Calculated properties

Formula & Symmetry & Theory & Computed bandgap [eV] \\
\hline
HgAl$_{2}$SiAs$_{4}$ & I$\bar{4}$2m & DD-RSH-CAM with spin-orbit coupling & 1.90 \\